Simulation summary

formula & case & functional & remark & result \\
\hline
alpha-quartz SiO$_{2}$ & carbon–oxygen complex (C$_{\mathrm{Si}}$–O$_{\mathrm{i}}$), charge 0 & r2SCAN & such values missed their lab check & initial-state O 1s core-level binding energy shift relative to the pristine crystal for an atom 3.3 Å from the defect center 0.07 eV; initial-state O 1s core-level binding-energy shift relative to the perfect crystal (single atom 3.4 Å from the defect center, lower value of the 2 inequivalent sites at that distance) -0.12 eV; initial-state O 1s core-level shift (CLS, binding-energy scale) from pristine bulk for one atom in the shell 3.4 Å from the defect center, higher in value of the shell's 2 site classes 0.08 eV; initial-state O 1s core-level binding energy shift relative to the pristine crystal for an atom 3.7 Å from the defect center 0.10 eV; initial-state O 1s core-level binding energy shift relative to the pristine crystal for an atom 3.9 Å from the defect center 0.06 eV \\
monoclinic HfO$_{2}$ & carbon–hydrogen complex (C$_{\mathrm{O}}$–H$_{\mathrm{i}}$), charge -1, on the O site with 4 Hf at 2.14 to 2.25 Å & r2SCAN & such values missed their lab check & initial-state O 1s core-level binding-energy shift relative to the perfect crystal (single atom 2.5 Å from the defect center, lower value of the 2 inequivalent sites at that distance) -0.28 eV; initial-state O 1s core-level shift (CLS, binding-energy scale) from pristine bulk for one atom in the shell 2.5 Å from the defect center, higher in value of the shell's 2 site classes -0.19 eV; initial-state O 1s core-level binding energy shift relative to the pristine crystal for an atom 2.6 Å from the defect center -0.38 eV; initial-state O 1s core-level binding energy shift relative to the pristine crystal for an atom 2.7 Å from the defect center -0.23 eV; initial-state O 1s core-level binding-energy shift relative to the perfect crystal (single atom 3.0 Å from the defect center, lower value of the 2 inequivalent sites at that distance) -0.27 eV; initial-state O 1s core-level shift (CLS, binding-energy scale) from pristine bulk for one atom in the shell 3.0 Å from the defect center, higher in value of the shell's 2 site classes -0.13 eV \\